First-principles data

In the lab, InNi2 (P63/mmc) shows a = 4.18, c = 5.13 Å (B82). According to DFT-PBE, B82 InNi$_2$ has a lattice constant a of 4.310 Å, a c-axis length of 5.249 Å, a ρ of 9.132 g/cm^3, an average nearest-neighbor distance of 2.534 Å, a shortest In–neighbor distance in the first coordination shell of 2.488 Å and a longest In–X distance (X = first-shell neighbor) of 2.813 Å.
At the SCAN level, cubic intermetallic PtMg$_2$ (Fm$\bar{3}$m, No. 225) shows a D(E) averaged from about 0.2 eV below to about 0.2 eV above E$_F$ of 0.277 states/eV per atom.
According to PET-OMat-S (machine-learned potential), layered α-lithium metaaluminate has a minimum optical phonon frequency ω$_{min}$ at the Γ point (imaginary modes negative) of 227.3 1/cm.
According to DFT-PBE, rhombohedral hafnium zirconium niobium nitride (HfZr$_2$Nb$_2$N$_5$) (R3m, No. 160) (-1.6% biaxial strain in the (0001) plane) has a D(E) averaged from about 0.2 eV below to about 0.2 eV above E$_F$ of 0.344 states/eV per atom and a half-trace of the in-plane stress tensor (compression negative) of -7.161 GPa.
According to DFT (LDA), monoclinic scandium gallium aluminum oxide (Sc$_2$GaAlO$_6$) (Cm, No. 8) (on the lattice of In2GaAlO6) has an average nearest-neighbor distance of 1.917 Å and an average distance from the Sc site to its first coordination shell of 2.128 Å.
At the PBE+D3(BJ) level, LaAlS3 (I-4m2) shows an elastic stiffness coefficient c$_{11}$ of 137.2 GPa, an elastic stiffness coefficient c$_{12}$ of 57.23 GPa, an elastic stiffness coefficient c$_{13}$ of 33.94 GPa, an elastic stiffness coefficient c$_{33}$ of 127.3 GPa and an elastic stiffness coefficient c$_{44}$ of -49.39 GPa.
According to PBE+D3(BJ), ReTi₃S₈ (#187) (at a pressure of 0.5 GPa) has a lattice constant a of 3.271 Å, a c-axis length of 22.99 Å, a ρ of 4.569 g/cm^3, an average nearest-neighbor distance of 2.410 Å and an average distance from the Ti site to its 6 nearest neighbors of 2.418 Å.
In experiments on GaN (P63mc), the shear modulus is 118 GPa and the Young's modulus is 294 GPa. At the DFT (LDA) level, rock-salt GaN (Fm-3m) shows a G$_{Hill}$ of 182.8 GPa, a Hill-averaged Young's modulus of 447.4 GPa, an elastic stiffness coefficient c$_{11}$ of 449.9 GPa, an elastic stiffness coefficient c$_{12}$ of 179.6 GPa and an elastic stiffness coefficient c$_{44}$ of 223.9 GPa.
According to DFT-PBE, tetragonal hafnium tin sulfide (HfSnS$_4$) (P$\bar{4}$m2, No. 115) (remark: doubtful) has a D(E) averaged from about 0.2 eV below to about 0.2 eV above E$_F$ of 0.100 states/eV per atom.
According to DFT-PBE, orthorhombic intermetallic Mn$_6$Pt$_5$Cu (Pmmm, No. 47) (-0.8% biaxial strain in the (010) plane) has a longest Pt–X distance (X = first-shell neighbor) of 3.008 Å.
According to DFT-r2SCAN, tetragonal sodium copper nickel fluoride (Na$_4$CuNiF$_8$) (I4/mcm, No. 140) has a largest local spin magnetic moment μ$_{spin}$ of 1.770 μB.
At the PET-OMat-S (machine-learned potential) level, monoclinic Cd$_5$MgS$_3$Te$_3$ (Pm, No. 6) (+3.6% biaxial strain in the (001) plane, other dimensions held) shows a strain energy of 22.21 meV atom⁻¹ and a half-trace of the in-plane stress tensor (compression negative) of 2.993 GPa.
According to DFT-r2SCAN, rhombohedral cobalt vanadium ruthenium oxide (CoV$_2$RuO$_6$) (R3, No. 146) (remark: doubtful) has a ΔE$_f$ of -1.97 eV atom⁻¹.
According to DFT-PBEsol, trigonal zirconium niobium nitride (Zr$_2$NbN$_3$) (P$\bar{3}$m1, No. 164) (-2% biaxial strain in the (0001) plane) has a D(E) averaged from about 0.2 eV below to about 0.2 eV above E$_F$ of 0.370 states/eV per atom and a half-trace of the in-plane stress tensor (compression negative) of -9.211 GPa.
At the DFT-HSE06 level, trigonal Pb$_6$Se$_5$Te (P3m1, No. 156) shows a calculated smallest direct gap of 1.424 eV.
At the DFT-PBE level, cubic indium aluminum phosphide (In$_3$AlP$_4$) (P$\bar{4}$3m, No. 215) (+2.4% biaxial strain in the (001) plane, other dimensions held) shows a harmonic mean of the directional hole effective masses of 0.148 m_0, a strain energy of 12.47 meV atom⁻¹ and a half-trace of the in-plane stress tensor (compression negative) of 3.122 GPa.
As measured, HfTiO4 (orthorhombic, Pbcn) has an optical gap of 3.42 eV (film, annealed, indirect allowed transition, XPS Hf:Ti 0.38:0.62, optical absorption). According to DFT-PBE, monoclinic HfTiO$_4$ (hafnium titanate) (Cm, No. 8) (+2% uniaxial strain along [010]) has a calculated band gap of 3.01 eV.
According to r²SCAN+SOC, monoclinic GeSi$_3$C$_4$ (Cm, No. 8) (remark: doubtful: it includes the strain energy of another functional's geometry) has a ΔE$_f$ of 0.68 eV atom⁻¹.
According to DFT-PBE, tetragonal hafnium niobium oxide (Hf$_3$NbO$_8$) (I$\bar{4}$2m, No. 121) (-1% uniaxial strain along [001]) has a calculated band gap of 0.00 eV.
At the PET-OMat-S (machine-learned potential) level, orthorhombic vanadium selenide (V$_2$Se$_5$) (Pbam, No. 55) shows a ΔE$_f$ of -0.29 eV atom⁻¹.
According to PBE+U, cubic Cr$_3$PbO$_4$F$_6$ (Fm$\bar{3}$m, No. 225) has a V/N of 10.4 Å³/atom.
According to GFN1-xTB (tight binding), w-BN (P63mc) (remark: doubtful) has an electron effective mass of 1.34 m_0.
According to B3LYP, trigonal Al$_2$NP (P3m1, No. 156) (+2% biaxial strain in the (0001) plane, other dimensions held) has a calculated smallest direct gap of 1.002 eV.
At the PET-MAD-S 1.6 (machine-learned potential) level, rock-salt HfC (Fm-3m) (-0.5% biaxial strain in the (110) plane) shows a V/N of 12.4 Å³/atom.